## intermetallic Hf$_{2}$Zn (I4/mcm)
DFT (r2SCAN) results
N_5d(E$_{F}$) of Hf in states/(eV·Hf atom): 0.85
N_3d(E$_{F}$) of Zn in states/(eV·Zn atom): 0.014

## Zr2AgZn16 (R3m)
DFT (r2SCAN) results
N_4d(E$_{F}$) of Zr in states/(eV·Zr atom): 0.93
N_4d(E$_{F}$) of Ag in states/(eV·Ag atom): 0.024
N_3d(E$_{F}$) of Zn in states/(eV·Zn atom): 0.005

## intermetallic CaMgAuAl (Amm2)
DFT (r2SCAN) results
N_3d(E$_{F}$) of Ca in states/(eV·Ca atom): 0.38
N_5d(E$_{F}$) of Au in states/(eV·Au atom): 0.047
N_3p(E$_{F}$) of Al in states/(eV·Al atom): 0.39

## CsPb2MnBr8 (P-1)
r²SCAN+U+rVV10 results
N_6s(E$_{F}$) of Pb in states/(eV·Pb atom): 0.003
N_6p(E$_{F}$) of Pb in states/(eV·Pb atom): 0.004
N_3d(E$_{F}$) of Mn in states/(eV·Mn atom): 0.42
N_4p(E$_{F}$) of Br in states/(eV·Br atom): 0.20

## intermetallic HfNb$_{3}$ (Cmcm)
DFT (r2SCAN) results
N_5d(E$_{F}$) of Hf in states/(eV·Hf atom): 1.01
N_4d(E$_{F}$) of Nb in states/(eV·Nb atom): 1.03

## intermetallic Zr$_{2}$Ni$_{2}$Pd (P4/mbm)
DFT (r2SCAN) results
N_4d(E$_{F}$) of Zr in states/(eV·Zr atom): 0.86
N_3d(E$_{F}$) of Ni in states/(eV·Ni atom): 0.33
N_4d(E$_{F}$) of Pd in states/(eV·Pd atom): 0.13

## intermetallic Y$_{2}$Ni$_{5}$Zn$_{5}$ (Pmmm)
DFT (r2SCAN) results
N_4d(E$_{F}$) of Y in states/(eV·Y atom): 0.83
N_3d(E$_{F}$) of Ni in states/(eV·Ni atom): 0.49
N_3d(E$_{F}$) of Zn in states/(eV·Zn atom): 0.017

## intermetallic Sc$_{5}$Ru$_{3}$ (P4/mmm)
DFT (r2SCAN) results
N_3d(E$_{F}$) of Sc in states/(eV·Sc atom): 0.44
N_4d(E$_{F}$) of Ru in states/(eV·Ru atom): 0.17